At the r2SCAN on r2SCAN+rVV10 geometries level, intact adsorbed SiMe3(NMe2) on silanol-terminated SiO2 (α-cristobalite, (101) face) with 4.9 single ≡Si–OH sites per nm² (θ = 0.61 nm⁻²) shows an E_vac(with adsorbate) − E_vac(without adsorbate) of -0.51 eV. At the ωB97M-V/SMD//B3LYP-D4 with 12 explicit outer waters level, the aqueous complexation reaction [Fe(H2O)6]³⁺ + CHO2⁻ = [Fe(CHO2)(H2O)5]²⁺ + H2O (ligand, in any protonation state: formate) (remark: this method missed its lab check; the method's mean absolute error on like measurements is 1.8 log units) shows a log₁₀ K_bind (25 °C) of 5.2 and a standard Gibbs energy of reaction (Δ_rG°) at 25 °C of -30.0 kJ mol⁻¹. At the rev-vdW-DF2 level, the CH3C + O → CH2C + OH reaction with all species adsorbed on Cu(111) (remark: not checked against measurements) shows a reaction energy at infinite separation of the adsorbed species of -0.28 eV. At the LAK on r2SCAN geometries level, an In atom (bonded to 5 O at 2.08 to 2.21 Å) (the 3rd highest in coupling of 3 such) in In2O3 in the amorphous phase (melt-quench model no. 1, without defects) (remark: such values missed their lab check, which had only other elements; a learned potential made the glass) shows a nuclear quadrupole interaction constant C_Q(¹¹⁵In) of -187 MHz. According to r2SCAN+rVV10//rev-vdW-DF2, the dissociation step H2(a) → 2 H(a) over Ru(0001) with an acac surface density of 2.5 nm⁻² (1.59 nm² cell, acac: acetylacetonate) (remark: the same calculation in rev-vdW-DF2 missed its lab check on clean surfaces' barriers; the clean surface's cell may differ in width) has a TS energy shift, covered minus clean surface, gas-referenced of 0.11 eV. At the optB88-vdW//rev-vdW-DF2 level, Cu(P(CH3)3)(acac) adsorbed on Al-terminated θ-CuAl2(001) (acac: acetylacetonate) (remark: the same calculation in rev-vdW-DF2 missed its lab check; a bond is so stretched that an adsorbate may be little more than its pieces) shows a binding energy to the surface (negative if bound) of -3.98 eV and a reaction energy of formation from solid copper and the gases CH4, H2O, PH3 and H2 of 2.84 eV. According to RPBE ΔSCF on r2SCAN+rVV10 geometries, a Cl atom (bonded to 3 Mo of the surface; one of 3 alike) of the adsorbed product of the step MoCl3* → MoCl2* + Cl* (earlier: MoCl5 dissociates at its bond to Cl, then the fragment gives Cl to the face) on bare Mo(110) surface (θ = 0.89 nm⁻²) (remark: its lab check passed, but had no case like this; the product may have lower forms) has a Cl 2p3/2 BE (vs. E_F, one-point calibration to experiment) of 199.36 eV. According to DD-r2SCAN, the carbon vacancy next to the carbon vacancy in 4H-carborundum (lowest-energy configuration for each charge state) (remark: not checked against measurements) has a (+2/+1) double donor level above the valence band of 1.42 eV, a pressure coefficient of ε(+2/+1) − E_V of -5 meV/GPa and a pressure derivative of the (+2/+1) level depth below the conduction-band minimum of 8 meV/GPa. At the r2SCAN ΔSCF on r2SCAN+rVV10 geometries level, a surface Rh atom (bonded to 9 Rh, and to F of the adsorbate; 0.1 Å above the adsorbate-free surface's top heavy atom; one of 4 alike) beside intact adsorbed MoF6 on bare Rh(111) surface (θ = 1.01 nm⁻²) (remark: its lab check passed, but had no case like this) shows a Rh 3d5/2 BE (vs. E_F, one-point calibration to experiment) of 306.92 eV, a Rh 3d5/2 binding energy shift relative to the substrate peak of -0.30 eV, a Rh 3d5/2 initial-state shift vs. the substrate line of -0.33 eV and a screening component of the substrate-referenced rhodium 3d5/2 binding-energy shift of 0.03 eV. At the r2SCAN-D4//ωB97X-D3(BJ) level, the gas-phase DEA reaction TeO2(OH)2 + e⁻ → TeO(OH)2 + O⁻ (remark: not checked against measurements) shows a thermodynamic threshold energy at 0 K of 0.75 eV. At the ωB97X-D3(BJ) level, gaseous IrBr3 (name: iridium tribromide) shows a ZPE correction of 0.066 eV. At the r2SCAN level, a regular Si-O bond near the interface of nitrided SiO2 on 4H-SiC(11-20) (0.7 Å into the amorphous SiO2 from interface 1, total charge 0, reaction: Si-O + HF → Si-F + H-O) (remark: one path at one site in one model; an end point may not be fully relaxed; not checked against measurements) shows a relative energy of the initial state (zero: separated neutral site and HF gas molecule) of -0.08 eV, a transition-state energy relative to the isolated neutral site and gas-phase HF of 1.04 eV and a final-state energy relative to the isolated neutral site and gas-phase HF of 0.87 eV.